{"compound": "bare CoSi2(111) slab whose topmost trilayer is Si–Co–Si", "system": "surface Co atom (bonded to 7 Si, and to Si of the adsorbate; 0.4 Å below the adsorbate-free surface's top heavy atom) beside reacted SiHCl3 (split into Cl2Si (on Co and Si), H (on Si) and Cl (on Co and Si)), 0.91 nm⁻² coverage", "method": "RPBE ΔSCF on r2SCAN+rVV10 geometries", "remark": "its lab check passed, but had no case like this; other products may be lower", "EB(Co 2p3/2) − EB(substrate Co 2p3/2) [eV]": 0.34}
{"compound": "bare Co(0001)", "system": "surface Co atom (bonded to 9 Co, and to S of the adsorbate; 0.1 Å above the adsorbate-free surface's top heavy atom; one of 2 alike) beside intact adsorbed MeSH, coverage 1.19 per nm²", "method": "PBEsol ΔSCF on r2SCAN+rVV10 geometries", "remark": "its lab check passed, but had no case like this; at best metastable, as a reacted form is lower; about the mean of a spin-split line", "EB(Co 2p3/2) − EB(substrate Co 2p3/2) [eV]": -0.12}
{"compound": "pristine RuAl (110) facet", "system": "Co atom (bonded to 7 C, and to 2 Al of the surface) of intact adsorbed CoCp(CO)2, 1.00 nm⁻² coverage", "method": "PBEsol ΔSCF on r2SCAN+rVV10 geometries", "remark": "not checked against measurements; less sure for a transition metal in a compound", "core-level Co 2p3/2 binding-energy shift (relative to Co bonded to 7 C in gaseous CoCp(CO)2, after adding the adsorbate-free surface's work function) [eV]": -2.57}
{"compound": "clean Ir(111)", "system": "Co atom (bonded to 7 C, and to 2 Ir of the surface) of intact adsorbed CoCp(CO)2, 0.98 nm⁻² coverage", "method": "r2SCAN ΔSCF on r2SCAN+rVV10 geometries", "remark": "not checked against measurements; partly dissociated, with a bond stretched by over 18%; at best metastable, as a reacted form is lower; less sure for a transition metal in a compound", "core-level Co 2p3/2 binding-energy shift (relative to Co bonded to 7 C in gaseous CoCp(CO)2, after adding the adsorbate-free surface's work function) [eV]": -2.06, "initial-state part of the Co 2p3/2 shift (relative to Co bonded to 7 C in gaseous CoCp(CO)2, after adding the adsorbate-free surface's work function) [eV]": 1.18, "final-state (screening) part of the Co 2p3/2 shift (relative to Co bonded to 7 C in gaseous CoCp(CO)2, after adding the adsorbate-free surface's work function) [eV]": -3.24}
{"compound": "hydroxylated m-HfO2(-111) with terminal and bridging OH coverages of 2.3 and 2.3 nm⁻²", "system": "Co atom (bonded to 7 C, and to Hf of the surface) of intact adsorbed CoCp(CO)2, 0.76 nm⁻² coverage", "method": "HSE06 ΔSCF on r2SCAN+rVV10 geometries", "remark": "not checked against measurements; a bond of the surface opens; less sure for a transition metal in a compound", "core-level Co 2p3/2 binding-energy shift (relative to Co bonded to 7 C in gaseous CoCp(CO)2) [eV]": -1.28}
{"compound": "clean Rh(111)", "system": "Co atom (in C10H10Co2O4; bonded to 4 C and H, and to 2 Rh of the surface) of reacted dicobalt hexacarbonyl tert-butylacetylene (split into C10H10Co2O4 (on Rh) and 2 × CO (on Rh)), 1.01 nm⁻² coverage", "method": "PBEsol ΔSCF on r2SCAN+rVV10 geometries", "remark": "not checked against measurements; other products may be lower; less sure for a transition metal in a compound", "core-level Co 2p3/2 binding-energy shift (relative to Co bonded to 5 C and Co in gaseous CCTBA, after adding the adsorbate-free surface's work function) [eV]": -2.67}
{"compound": "bare NiSi (010) substrate (Pnma axes, b < a, c)", "system": "Co atom (bonded to 3 C and N, and to Si and Ni of the surface) of intact adsorbed Co(CO)3(NO), 0.89 nm⁻² coverage", "method": "r2SCAN ΔSCF on r2SCAN+rVV10 geometries", "remark": "not checked against measurements; the thin slab distorts; the surface is metastable, as it has a lower form; partly dissociated, with a bond stretched by over 18%; a bond of the surface opens; less sure for a transition metal in a compound", "work-function-corrected Co 2p3/2 binding-energy shift (φ of the adsorbate-free surface added) relative to Co coordinated by N and 3 C in the free Co(CO)3(NO) molecule [eV]": -3.34, "initial-state part of the Co 2p3/2 shift (relative to Co bonded to N and 3 C in gaseous Co(CO)3(NO), after adding the adsorbate-free surface's work function) [eV]": -0.52, "final-state (screening) part of the Co 2p3/2 shift (relative to Co bonded to N and 3 C in gaseous Co(CO)3(NO), after adding the adsorbate-free surface's work function) [eV]": -2.82}
{"compound": "Ru(0001)-p(2×2)-O (θ = 1/4, hcp sites)", "system": "Co atom (bonded to 10 C) of intact adsorbed CoCp2, 0.99 nm⁻² coverage", "method": "PBEsol ΔSCF on r2SCAN+rVV10 geometries", "remark": "not checked against measurements; less sure for a transition metal in a compound", "core-level Co 2p3/2 binding-energy shift (relative to Co bonded to 7 C in gaseous CoCp(CO)2, after adding the adsorbate-free surface's work function) [eV]": -1.64}